Computed values

| formula | space group | theory | hull distance [meV per atom] | cohesive energy of the solid [eV per atom] | mass density [g/cm3] |
|---|---|---|---|---|---|
| CuZnSi4O10 | P4/ncc | r2SCAN | 72 | 5.78 | 3.54 |